Simulation summary

bare rutile TiO2(110), recoil ejection of O from the surface, kick along the outward normal to the O atom, which has 2 O-Ti bonds to the surface and is outermost, 1.15 nm² cell at 0 K; RPBE on r²SCAN geometries (remark: not checked against measurements); frozen-atom removal energy (to take neutral O far away with every atom frozen) 7.58 eV
threefold-coordinated Ge atom bonded to three Si atoms near the interface of strain-relaxed Si0.75Ge0.25(001) with SiO2, 0.5 Å into the Si0.75Ge0.25 from interface 2, total charge 0, reaction: Ge• + H2O → Ge-OH + H; HSE06 (remark: one path at one site in one model; the released atom ends up bonded, not free; not checked against measurements); forward barrier 1.92 eV
amorphous SiO2 of ordinary density, built by bond switching, reaction Si-O + HCl → Si-Cl + H-O of one molecule with one Si-O bond, at one 1.62 Å bond picked as typical, with the attacked Si bonded to 4 O, and the leaving O to 2 Si at an angle of 127° to the bond; rev-vdW-DF2 on r²SCAN+rVV10 geometries (remark: not checked against measurements; the glass is a bond-switching model); energy of the molecule beside the bond before it reacts (relative to the free gas and the empty glass) -0.26 eV
wurtzite GaN (P63mc), In on Ga's site next to a vacancy of Ga, net spin 2 μB at charge +1 and 3 μB at charge 0; DD-r²SCAN (remark: the same atoms are lower as another defect; may be a broken-symmetry spin state; the spin is unsure; the carrier changes its orbital on the way; such barriers missed their lab check, and real ones can be far lower); classical capture barrier from the configuration-coordinate curves (hole capture at charge 0) 0.08 eV; Marcus capture barrier (hole capture at charge 0) 0.13 eV
a-In-Ga-O (cation ratio In:Ga = 1:1), O atom (bonded to 1 In and 2 Ga at 1.88 to 2.23 Å), no defects, quench #5; HSE06 on r²SCAN geometries (remark: such values missed their lab check; a learned potential made the glass); quadrupole coupling C_Q of ¹⁷O 5.26 MHz
triclinic ordered GeSe0.25S0.75 (P-1, #2), Cl-on-S substitution (Cl_{S}), ordered-alloy cell, site 2i, Ge coordination number 3, mean interatomic distance to these Ge atoms 2.44 Å; DD-RSH-CAM (remark: this method missed its lab check); transition level above valence band (+1/-1) 1.33 eV; transition level below conduction band (+1/-1) 0.24 eV
monoclinic InGaZnO4 (P2/m, #10), N-on-O substitution adjacent to a Mg-on-Zn substitution (N_{O}–Mg_{Zn}), ordered-cation cell, O site, neighbours 2 Ga + 2 Zn, d_avg = 1.99 Å, M = 2 μB (q = +3), M = 1 μB (q = +2), metastable at q = +3; r²SCAN (remark: one charge is never the lowest (negative U); the pair isn't bound at some charges; one charge would lose its carrier to a band; such values missed their lab check); effective phonon energy (charge +3, along the +3/+2 configuration coordinate) 29 meV; relaxation energy (charge +2, from the geometry of charge +3) 1.35 eV; Huang Rhys factor (charge +2, from the geometry of charge +3) 37; effective phonon energy (charge +2, along the +3/+2 configuration coordinate) 32 meV
six-coordinated surface site of ScF3(100), ligand transfer F* + TiCl4 → Cl* + TiFCl3, which hands Cl to a top Sc atom (originally bonded to 6 F), 1.62 nm² surface cell; transition-state theory on RPBE//r²SCAN+rVV10 (remark: r2SCAN+rVV10 missed its lab check on barriers; a higher saddle may lie on the way; a lower path may exist); log10 of the rate of crossing the barrier in s⁻¹ (from the gas at 1 Torr, per free site, 350 °C) -3.8